Simulation summary

- Zn5CdS2Se4 in P1: LDA mean electron effective mass 0.10 m_e